Simulation summary

hybrid DFT (HSE06) gives thortveitite-type V2Cd2O7 a direction-averaged hole mass m_h (harmonic mean) of 2.000 m_e, a polycrystalline shear modulus in the Voigt-Reuss-Hill approximation of 29.96 GPa, an E_VRH of 81.09 GPa, a VRH Poisson's ratio of 0.353, a polycrystalline P-wave velocity of 5.316 km s⁻¹ and a polycrystalline shear wave velocity of 2.532 km s⁻¹.

DFT (r2SCAN) predicts that ordered Sn0.75Si0.25O2 (space group P-4m2, no. 115) has a m_e* of 0.39 m_e.

AM05 predicts that Tl replacing Ga (Tl_Ga) in GaZnHf4 (space group P4/mcc, no. 124) (1 in every 4 substituted) has a DOS within ~0.4 eV of E_F of 1.171 states/eV per atom.

DFT (r2SCAN) predicts that Au3Rh2Y3 (space group P-62m, no. 189) has a length of lattice vector a of 7.185 Å, a unit-cell edge length c of 3.709 Å, a density ρ of 10.65 g/cc, an average nearest-neighbor distance of 2.845 Å and a mean nearest-neighbour (NN) distance of gold for a coordination number of 10 of 3.036 Å.

rev-vdW-DF2 predicts that In4Sb2Te9 (space group C2/m, no. 12) has an average volume per atom of 32.0 A^3/atom.

DFT (r2SCAN) predicts that Cu2PdAgHf2 (space group I4/mmm, no. 139) has a ΔH_f of -0.30 eV per atom.

r2SCAN+D3(BJ) gives Bi2S3O12 (space group C2/c, no. 15) a theoretical largest spacing between adjacent energy levels near the Fermi level of 5.041 eV and a theoretical E_LUMO − E_HOMO of 5.041 eV.

r2SCAN+rVV10 predicts that N substituting for C (site 3 of 3) in Ti5RuAlC3 (space group R3m) (1 in 12) has a DOS within ~0.4 eV of E_F of 0.440 states/eV per atom.

SG4 predicts that a (110) slab of BiAg2SbSe4 (space group Imma, no. 74) (14.3 Å thick) has a conduction band minimum below the vacuum level of 3.99 eV.

SCAN gives Cd substituting for Bi (site 3 of 4) in Bi4Ta2O11 (space group P-1) (1 in 8) a theoretical largest spacing between adjacent energy levels near the Fermi level of 2.348 eV and a theoretical E_LUMO − E_HOMO of 0.234 eV.

HISS predicts that Ag4ScSr2Ge3 (space group P-4m2, no. 115) has a DOS within ~0.4 eV of E_F of 0.348 states/eV per atom.

DFT (r2SCAN) predicts that Sn replacing P (Sn_P) (site 3 of 5) in ordered In0.5Al0.5P0.875As0.125 (space group P2, no. 3) (1 in every 14 substituted) (remark: doubtful) has a theoretical largest spacing between adjacent energy levels near the Fermi level of 0.761 eV.

DFT (PBEsol) predicts that a neutral vacant Pd site (Va_Pd) (next to 5 Ga, 2 Ge and 6 Pd) in Ga3Pd4Ge (space group R3, no. 146) (cell size N_atoms = 32) has a DOS within ~0.4 eV of E_F of 0.239 states/eV per atom.

PET-OMat-S (machine-learned potential) gives Ba3Cu2Si4 (space group C2/m) an average volume per atom of 25.4 A^3/atom.

SOGGA predicts that Cu replacing Co (Cu_Co) in Al2AgCo (space group I-4m2, no. 119) (1 in every 9 substituted) (remark: doubtful: it includes the strain energy of another functional's geometry) has a ΔE_sub of 0.21 eV.

DFT (PBEsol) predicts that a neutral Cu vacancy (next to 2 Cu and 10 Pt) in Pt2Cu (space group P-1) (36-atom cell) has a DOS within ~0.4 eV of E_F of 0.910 states/eV per atom.

DFT (PBEsol) gives NiCu5Pt2Fe2 (space group Pm, no. 6) a mean nearest-neighbour (NN) distance of nickel for a coordination number of 12 of 2.549 Å and a mean nearest-neighbour (NN) distance of copper for a coordination number of 12 of 2.577 Å.

DFT (PBEsol) gives Pb2MgS3 (space group Immm, no. 71) a m_e* of 0.24 m_e.

hybrid DFT (HSE06) predicts that Pb replacing In (Pb_In) (next to 5 In and 6 Pd) in InPd (space group C2/m, no. 12) (1 in every 15 substituted) has a ΔE_sub of 0.60 eV.

hybrid DFT (HSE06) predicts that PdLiKCl6 (space group P312, no. 149) has an average volume per atom of 27.3 A^3/atom.

hybrid DFT (HSE06) gives ordered MgGeP0.5Sb0.5As (space group C2, no. 5) a ΔH_f of -0.29 eV per atom.

optPBE-vdW gives a neutral Nb vacancy (site 2 of 5) in Nb12Al3Sn (space group Pmmm) (32-atom cell, from the pure elements) (remark: doubtful: it includes the strain energy of another functional's geometry) a ΔE_f of 1.80 eV.

DFT (r2SCAN) gives CaPdNi2 (space group R-3m) a length of lattice vector a of 5.020 Å and a unit-cell edge length c of 25.67 Å.

DFT (PBEsol) gives La replacing Ti (La_Ti) in C11b PdTi2 (1 in every 18 substituted) a ΔE_sub of 1.72 eV.

hybrid DFT (HSE06) gives Au substituting for Ni (14-fold site) in Ni2Ge (space group P63/mmc) (1 in 24) a DOS within ~0.4 eV of E_F of 0.377 states/eV per atom.

DFT (LDA) predicts that Tl replacing Cd (Tl_Cd) (next to 4 Se) in ordered Cd0.5Zn0.5Se0.75Te0.25 (space group Pm, no. 6) (x_Tl = 12.5%) has a net μ_spin per cell of 0.926 μ_B and a largest single-site spin moment (m_max) of 0.200 μ_B.

WC predicts that a (001) slab of In (space group P4_132, no. 213) (6.0 Å thick) (remark: doubtful) has a DOS within ~0.2 eV of E_F of 0.436 states/eV per atom.

PET-MAD-S 1.6 (machine-learned potential) gives Ag substituting for Ru in Mo3Ru (space group Pm-3n) (1 in 8) a ΔE_sub of 1.93 eV.

hybrid DFT (HSE06) gives a (100) slab of ordered In0.4Ga0.6As0.2Sb0.8 (space group Imm2, no. 44) (6.6 Å thick) a theoretical electronic band gap of 0.48 eV.

rVV10 gives AuNbS3 (space group P21/m) (remark: doubtful: the gap is so narrow that the bands may be crossed or inverted) a theoretical min. direct gap of 0.226 eV.

DFT (r2SCAN) predicts that SnInSb (space group P3m1, no. 156) has a length of lattice vector a of 4.337 Å and a unit-cell edge length c of 5.441 Å.

DFT (PBEsol) predicts that a (010) slab of AlIn2NP2 (space group Imm2, no. 44) (7.9 Å thick) has a surface formation energy of 0.84 J m-2.